Calculated properties

r²SCAN gives a nearest-neighbor $\mathrm{H_{i}}$–$\mathrm{W_{Hf}}$ pair in monoclinic hafnium(IV) oxide (net spin 2 μB at charge +1 and 1 μB at charge 0, in a metastable form at charge +1) (remark: the spin is unsure; a lower electronic state was found; the carrier changes its orbital on the way; one vibration describes it poorly; the host also self-traps holes; from an extrapolated curve; such barriers missed their lab check, and real ones can be far lower) a Marcus capture barrier (hole capture at charge 0) of 0.01 eV.
LAK ΔSCF on r2SCAN geometries gives an In atom (neighbours O at 2.08, 2.14, 2.20, 2.28 and 2.30 Å; H at 1.91 Å; nearest metal Zn at 2.99 Å; 1.91 Å from the defect) at interstitial H (charge -1; as H on metal; nearest metals In at 1.9 Å, In at 2.0 Å, Zn at 2.9 Å, In at 3.1 Å and In at 3.1 Å) in a-InZnO (In:Zn = 2:1) (remark: not checked against measurements; a learned potential made the glass; usually not the lowest form at this charge; without the cell's charged background, about 0.2 eV higher per unit of positive charge) a core-level In 3d binding-energy shift (relative to its element's mean in the defect-free film) of -0.14 eV.
r2SCAN+rVV10 predicts that (0001)-oriented wurtzite Zn$_{0.67}$Mg$_{0.33}$O between short-circuited nitrogen-terminated ZrN(111) electrodes (8 cation planes thick, ordered alloy with zigzag chains of the rarer cation, rock-salt ZrN strained to fit the film, abrupt single-domain model, planes counted from the interface that the polarization points away from) (remark: not checked against measurements; an electrode reconstructed) has a mean cation Bader charge in cation plane 7 of 1.41 e and a mean cation Bader charge in cation plane 8 of 1.40 e.
PBEsol on r2SCAN geometries predicts that vacancy-mediated Co diffusion in iridium(IV) oxide (IrO$_{2}$) [P4$_{2}$/mnm] (on Ir's site, paired with a vacancy of Ir) (remark: the same calculation in r2SCAN missed its lab check; a lower path may be missing) has an activation energy of diffusion at a fixed vacancy concentration of 4.18 eV.
r²SCAN gives V_O with added N near the a-HfO$_{2}$/a-In$_{2}$O$_{3}$ interface (2.4 Å into the amorphous In2O3 from interface 1) (remark: one site in one model; the glass itself may hold the carrier; includes a wider rearrangement of the stack; the same calculation in HSE06 missed its lab check) a transition level above valence band of amorphous In2O3 (+5/+4) of 0.98 eV.
LDA predicts that an NbOI$_{2}$-type monolayer of TaOBrI (Br above, I below) (relaxed from a polar start) (remark: not checked against measurements; it has no polar well) has a valence band maximum relative to the vacuum above of -5.620 eV and a conduction band minimum relative to the vacuum above of -4.786 eV.
r2SCAN ΔSCF predicts that a Ga atom (with a share of the trapped electrons; neighbours O at 1.93, 1.95 and 2.14 Å; H at 1.80 Å; nearest metal Ga at 2.47 Å; 1.28 Å from the defect) at an O vacancy holding one H (charge -1; as H on metal; the missing O was bonded to 2 Ga and 1 Zn; nearest metals Ga at 1.3 Å, Ga at 1.7 Å, Zn at 2.1 Å, Ga at 3.0 Å and Ga at 3.5 Å) in amorphous 1:4:1 indium-gallium-zinc oxide (remark: not checked against measurements; a learned potential made the glass; metals trap two of the electrons, and in HSE06 such forms are almost never as stable as charge +1; without the cell's charged background, about 0.2 eV higher per unit of positive charge) has a core-level Ga 2p binding-energy shift (relative to its element's mean in the defect-free film) of -0.49 eV.
transition-state theory on RPBE with PBEsol's prefactor predicts that a single indium atom on the (0001) face of zirconium (remark: the same calculation in r2SCAN+rVV10 missed its lab check on barriers; the program warned about an electronic state; the slab's magnetism may be an artefact) has a rate per path of hopping in the easiest direction (25 °C) of 5.8e+10 s⁻¹.
LDA predicts that Be-Ge co-doped wurtzite AlN with 16.7% Be and 16.7% Ge on the cation sites (stress-free, one quasi-random Al32Be8Ge8N48 cell, uniform polarization reversal through the layered hexagonal structure) (remark: the same calculation in r2SCAN+rVV10 missed its lab check; real films switch at far lower fields) has an intrinsic coercive field from the path's steepest slope (forward) of 32.0 MV/cm and an intrinsic coercive field from the path's steepest slope (backward) of 32.0 MV/cm.
r²SCAN predicts that a freestanding 2.2 nm thick membrane with (0001) surface orientation, made of niobium disilicide (NbSi$_{2}$) [P6$_{2}$22] (10 atomic layers, 300 K, current along [11-20], by projection on atomic spheres) has a share of the ballistic conductance (layer 7 from the top, Nb/Si) of 6.2 %, a share of the ballistic conductance (layer 8 from the top, Nb/Si) of 8.0 %, a share of the ballistic conductance (layer 9 from the top, Nb/Si) of 7.3 % and a share of the ballistic conductance (layer 10 from the top, Nb/Si) of 18.3 %.
ωB97X-D3(BJ) gives the transition state of the gas-phase ligand exchange SiBr4 + Ga(CH3)3 → SiBr3CH3 + Ga(CH3)2Br (singlet path) a Ga-Br distance (forming bond) of 2.56 Å and a Ga-Br Mayer bond order (forming bond) of 0.36.
PBEsol ΔSCF on r2SCAN+rVV10 geometries predicts that a surface Ge atom (bonded to O, Ge and 2 Si; 2.8 Å below the adsorbate-free surface's top heavy atom) beside reacted F2 (split into 2 × F (on Si)) on Si$_{0.5}$Ge$_{0.5}$(100) with Si–OH and Ge–H on every dimer, alternating sides along the dimer row (coverage 0.82 per nm²) (remark: one random arrangement of the alloy; a 3p hole stands in for the 3d one; other products may be lower) has a core-level Ge 3d5/2 binding energy (from the vacuum level of the adsorbate-free surface, calibrated to one measured line) of 34.07 eV and a core-level Ge 3d5/2 binding-energy shift (relative to the substrate's own line) of 0.70 eV.